Computed values

Task: estimate the harmonic transition-state theory on r2SCAN+rVV10//rev-vdW-DF2 result for the elementary step MoOCl<sub>4</sub>* → MoOCl<sub>3</sub>* + Cl* on B-covered Mo(321) with 16.2 preadsorbed B atoms per nm² (surface cell area 1.11 nm²) (remark: the same calculation in rev-vdW-DF2 missed its lab check on clean surfaces' barriers; the search may have missed a lower arrangement of the layer; may be too fast, as any rise to the separated fragments isn't counted).
Answer: log10 of the probability of reaction per surface impingement from the gas at 300 °C 0.0

Q: What does harmonic transition-state theory on RPBE//rev-vdW-DF2 give for the reaction Rh(CH2CHCH2)3* → Rh(CH2CHCH2)2(CH2CHCH)* + H* on Rh(211) precovered with 11.2 H per nm² (1.78 nm² cell) (remark: any barrier to entering the layer is left out; only an estimate, as no saddle converged; may be too fast, as any rise to the separated fragments isn't counted)?
A: The base-10 logarithm of the reaction probability per incident gas molecule at 300 °C, if not blocked by the layer is -11.5.

Task: estimate the harmonic transition-state theory on RPBE//rev-vdW-DF2 result for bond cleavage in CH<sub>3</sub>OH* yielding CH<sub>3</sub>O* and H* on the (211) facet of Ir after preadsorption of 1.6 C5H4Et per nm² (surface cell area 1.82 nm²) (remark: any barrier to entering the layer is left out).
Answer: base-10 logarithm of the reaction probability per incident gas molecule at 300 °C, if not blocked by the layer -5.6

Task: estimate the harmonic transition-state theory on r2SCAN+rVV10//rev-vdW-DF2 result for the reaction Sc(N(CH3)2)3* → Sc(N(CH3)2)2* + N(CH3)2* on Al/Sc-terminated Al3Sc(111) precovered with 15.3 Al per nm² (surface cell area 2.03 nm²) (remark: the same calculation in rev-vdW-DF2 missed its lab check on clean surfaces' barriers; the surface itself rearranges; only an estimate, as no saddle converged; may be too fast, as any rise to the separated fragments isn't counted).
Answer: log10 of the probability of reaction per surface impingement from the gas at 300 °C 0.0

Task: estimate the harmonic transition-state theory on r2SCAN+rVV10//rev-vdW-DF2 result for the reaction Mo(C6H6)2* → Mo(C6H6)* + C6H6* on Si-terminated tetragonal MoSi2(112) precovered with 1.2 C6H6 per nm² (surface cell area 1.65 nm²) (remark: the same calculation in rev-vdW-DF2 missed its lab check on clean surfaces' barriers; the path may rise further; any barrier to entering the layer is left out; only an estimate, as no saddle converged; may be too fast, as any rise to the separated fragments isn't counted).
Answer: base-10 logarithm of the reaction probability per incident gas molecule at 300 °C, if not blocked by the layer 0.0

Task: estimate the harmonic transition-state theory on r2SCAN+rVV10//rev-vdW-DF2 result for the surface reaction SiH<sub>3</sub>N(CH<sub>3</sub>)<sub>2</sub>_ad → SiH<sub>2</sub>N(CH<sub>3</sub>)<sub>2</sub>_ad + H_ad on Si-terminated WSi<sub>2</sub>(112) (tetragonal phase) in the presence of 18.5 coadsorbed W per nm² (surface cell area 1.24 nm²) (remark: the same calculation in rev-vdW-DF2 missed its lab check on clean surfaces' barriers; the saddle has no imaginary mode on a rigid slab; the layer is metastable; may be too fast, as any rise to the separated fragments isn't counted).
Answer: log10 of the probability of reaction per surface impingement from the gas at 300 °C 0.0

Q: What does harmonic transition-state theory on r2SCAN+rVV10//rev-vdW-DF2 give for the reaction Al(CH3)2Cl* → Al(CH3)Cl* + CH3* on Al/Rh-terminated RhAl(110) precovered with 15.8 Rh per nm² (1.01 nm² cell) (remark: the same calculation in rev-vdW-DF2 missed its lab check on clean surfaces' barriers; no saddle, as the path falls straight to the products; may be too fast, as any rise to the separated fragments isn't counted)?
A: The log10 of the probability of reaction per surface impingement from the gas at 300 °C is 0.0.

Q: What does harmonic transition-state theory on RPBE//rev-vdW-DF2 give for the reaction Si3H8* → SiH3SiH2SiH2* + H* on Si-terminated MnP-type RhSi(011) (axes b < a < c) precovered with 4.4 CH2CHCH2 per nm² (surface cell area 1.58 nm²) (remark: the layer rearranges into a higher form than its reference, and a lower one may exist)?
A: The base-10 logarithm of the reaction probability per incident gas molecule at 300 °C, if not blocked by the layer is -28.7.

Task: estimate the harmonic transition-state theory on RPBE//rev-vdW-DF2 result for NiCl<sub>2</sub>* dissociation to NiCl* and Cl* on the Al/Ni-terminated NiAl(110) surface with 22.4 preadsorbed Ni atoms per nm² (surface cell area 0.94 nm²) (remark: the saddle has no imaginary mode on a rigid slab; the surface itself rearranges; the program warned about an electronic state; the layer rearranges into a higher form than its reference, and a lower one may exist; the saddle is mainly another motion than the bond's breaking).
Answer: log10 of the probability of reaction per surface impingement from the gas at 300 °C 0.0

Q: What does harmonic transition-state theory on rev-vdW-DF2 give for the reaction Ru(cod)(CO)3* → Ru(CO)3* + cod* on Ru(0001) precovered with 10.1 H per nm² (1.59 nm² cell, cod: 1,5-cyclooctadiene) (remark: this method missed its lab check on clean surfaces' barriers; the search may have missed a lower arrangement of the layer; only an estimate, as no saddle converged; may be too fast, as any rise to the separated fragments isn't counted)?
A: The base-10 logarithm of the reaction probability per incident gas molecule at 300 °C, if not blocked by the layer is 0.0.

Task: estimate the harmonic transition-state theory on RPBE//rev-vdW-DF2 result for Al(CH<sub>3</sub>)<sub>2</sub>Cl* → Al(CH<sub>3</sub>)Cl* + CH<sub>3</sub>* on PF<sub>3</sub>-precovered (3.3 nm⁻²) Al/Co-terminated CoAl(110) (surface cell area 0.91 nm²) (remark: may be too fast, as any rise to the separated fragments isn't counted).
Answer: base-10 logarithm of the reaction probability per incident gas molecule at 300 °C, if not blocked by the layer -12.6

Task: estimate the harmonic transition-state theory on RPBE//rev-vdW-DF2 result for the reaction Si2H6* → SiH3SiH2* + H* on Si-terminated PtSi(011) (axes b < a < c) precovered with 4.4 PF3 per nm² (surface cell area 1.58 nm²) (remark: the layer has a lower arrangement that the search missed; the barrier may be too high, as the path starts above the reactants' lowest state; counts from the reactant's rearranged layer; the top may be too high, as its layer is in a higher form than the reactant's; the search may have missed a lower arrangement of the layer).
Answer: base-10 logarithm of the reaction probability per incident gas molecule at 300 °C, if not blocked by the layer -24.8

Task: estimate the harmonic transition-state theory on RPBE//rev-vdW-DF2 result for the dissociation of SiH<sub>3</sub>N(CH<sub>3</sub>)<sub>2</sub>* into N(CH<sub>3</sub>)<sub>2</sub>* and SiH<sub>3</sub>* on the Si-terminated CoSi<sub>2</sub>(111) slab precovered by CO at 3.6 per nm² (surface cell area 1.12 nm²) (remark: a lower path may have been missed; any barrier to entering the layer is left out; may be too fast, as any rise to the separated fragments isn't counted).
Answer: base-10 logarithm of the reaction probability per incident gas molecule at 300 °C, if not blocked by the layer -16.0

Q: What does harmonic transition-state theory on r2SCAN+rVV10//rev-vdW-DF2 give for SiH<sub>2</sub>Cl<sub>2</sub>(ads) → SiH<sub>2</sub>Cl(ads) + Cl(ads) on Si-terminated NbSi<sub>2</sub>(10-12), N(CH<sub>3</sub>)<sub>2</sub>-precovered at 3.9 nm⁻² (surface cell area 1.53 nm²) (remark: the same calculation in rev-vdW-DF2 missed its lab check on clean surfaces' barriers; the barrier may be far too high, as the path may not begin at the reactant's lowest pose; the layer rearranges into a higher form than its reference, and a lower one may exist; getting through the layer probably has a higher barrier; the saddle is mainly another motion than the bond's breaking; further bonds break past the saddle)?
A: The base-10 logarithm of the reaction probability per incident gas molecule at 300 °C, if not blocked by the layer is -3.7.

Q: What does harmonic transition-state theory on RPBE//rev-vdW-DF2 give for Si<sub>3</sub>H<sub>8</sub>(ads) → SiH<sub>3</sub>SiHSiH<sub>3</sub>(ads) + H(ads) on Si-terminated TaSi<sub>2</sub>(10-12), CH<sub>3</sub>-precovered at 7.9 nm⁻² (surface cell area 1.53 nm²) (remark: the layer has a lower arrangement that the search missed; the saddle has no imaginary mode on a rigid slab; the surface itself rearranges; counts from the reactant's rearranged layer; the top may be too high, as its layer is in a higher form than the reactant's; any barrier to entering the layer is left out; the saddle is mainly another motion than the bond's breaking; further bonds break past the saddle)?
A: The base-10 logarithm of the reaction probability per incident gas molecule at 300 °C, if not blocked by the layer is -36.2.

Task: estimate the harmonic transition-state theory on RPBE//rev-vdW-DF2 result for SiHCl<sub>3</sub>(ads) → SiHCl<sub>2</sub>(ads) + Cl(ads) on C54 TiSi<sub>2</sub>(111) (Si termination, N(CH<sub>3</sub>)<sub>2</sub> precoverage 3.7 nm⁻²) (surface cell area 1.36 nm²) (remark: the barrier may be too high, as the path starts above the reactants' lowest state; the surface itself rearranges; only an estimate, as no saddle converged).
Answer: base-10 logarithm of the reaction probability per incident gas molecule at 300 °C, if not blocked by the layer -28.3